DFT results

| Crystal | Space group | Functional | Volume per atom [Å3/atom] |
|---|---|---|---|
| NiWS4 | #13 | HSEsol | 15.6 |
| CuAu2BiIn | P3m1 | LDA | 20.1 |